Computed values

We ran r2SCAN on LaY3Co2In2 (#8) and found that its average distance from La to its 2 nearest neighbors is 2.499 Å and its average distance from Y to its 2 nearest neighbors is 2.692 Å.